Compound; Symmetry; System; Method; Remark; Result; experiment
Eu2Pt6Si; C2/m; -; HSE06 hybrid DFT; -; "density of states within about 0.2 eV of the Fermi level 0.494 states/eV per atom; spin polarisation near the Fermi level 52.70 %; largest spin moment on one atom 6.833 μB"; -
33R-silicon carbide; -; -; r2SCAN meta-GGA; -; electron effective mass 0.47 m_e; SiC (phase not stated): electron mass = 0.6 m_e
Li2MoS4; Fd-3m; -; HSE06 hybrid DFT; -; "computed smallest direct gap 1.618 eV; hole mass (harmonic mean over directions) 0.630 m_e"; -
MnZn2InN; P4/mmm; on the lattice of MnCo2InN; DFT (PBEsol); doubtful; mean distance to the nearest neighbour 2.047 Å; -
Pt7Co; I4/mmm; on the lattice of Rh7Co; DFT (PBEsol); -; magnetic moment 0.0 μB/atom; -
PtPd7; Cmmm; -1.5% strain applied along the [001] axis; r2SCAN meta-GGA; -; volume 15 Å³/atom; -
CsCl-type RhIn; -; (110) biaxial strain, ε_∥ = +1%, ε_⊥ = 0; HSE06 hybrid DFT; -; "density of states within about 0.2 eV of the Fermi level 0.347 states/eV per atom; mean Fermi velocity 7.867 10⁵ m/s"; -
Ag2Si3; P-3m1; in the unit cell of Pt2Si3; HSE06 hybrid DFT; -; density of states within about 0.2 eV of the Fermi level 0.324 states/eV per atom; -
Pd3Si4; C2/m; -; PET-OMat-S (machine-learned potential); -; volume 16 Å³/atom; -
VFe2Al; P4/mmm; -; PET-OMat-S (machine-learned potential); -; volume 12 Å³/atom; -
carbon disulfide; P42/mnm; -; HSE06+D3; doubtful; hole mass (harmonic mean over directions) 1.119 m_e; -
ordered HgSe0.25S0.75; Cmmm; in the unit cell of Pb4SeS3; mTASK; -; computed band gap 0.0 eV; -
Bi2Sb4O8BrCl; I4/mmm; on the lattice of In2Sb4O8BrCl; SevenNet-l3i5 (machine-learned potential); -; "shear modulus (Hill average) 34.07 GPa; Young's modulus (Hill average) 89.96 GPa; elastic constant C11 199.8 GPa; elastic constant C12 57.40 GPa; elastic constant C13 46.51 GPa; elastic constant C33 98.08 GPa"; -
Ba2Nb5O9; P4/mmm; +2% isotropic strain within the (001) plane; rMS-RPBEl; -; density of states within about 0.4 eV of the Fermi level 0.196 states/eV per atom; -
Cs2FeF5; P4/mmm; -; DFT (PBEsol); -; largest spin moment on one atom 4.064 μB; -
C4H11NO2Te; Pmn21; -; TASK; -; electron effective mass 1.20 m_e; -
cadmium metastannate; R32; -; r2SCAN meta-GGA; -; electron effective mass 0.19 m_e; -
Hg3MgS2Se2; Cmm2; -; r2SCAN meta-GGA; -; volume 27 Å³/atom; -
Ca3Al3Sn2VO14; P321; -; DD-r²SCANH; -; "onset of strong absorption (10 per μm) 4.554 eV; reflectance at 589 nm 9.549 %; refractive index at 589 nm 1.894; extinction coefficient at 589 nm 0.000; refractive index at 193 nm 2.083; extinction coefficient at 193 nm 0.357"; -
Ag8Pb; I4/mmm; -; DFT (PBEsol); -; "shear modulus (Hill average) 26.36 GPa; Young's modulus (Hill average) 72.86 GPa; elastic constant C11 143.3 GPa; elastic constant C12 71.27 GPa; elastic constant C13 92.93 GPa; elastic constant C33 125.1 GPa"; -
Ag5Zn4Al; P4/mmm; -; DFT (PBEsol); -; volume 15 Å³/atom; -
CuAu-I ordered In0.5Ga0.5As; -; -; HSE03; -; computed smallest direct gap 0.492 eV; In0.5Ga0.5As (alloy, F-43m): band gap = 0.72 eV (polycrystal, 300 K, direct, n = 5e16 to 2.5e18 cm-3, photoconductivity)
CH3Cl3Sn; Pnma; -; HSE06+D3; -; longest distance from H to its first shell of neighbours 1.087 Å; -
cadmium telluride; P-3m1; -; r²SCAN+D3(BJ); -; electron effective mass 0.16 m_e; CdTe (phase not stated): electron mass = 0.096 m_e (at Γ)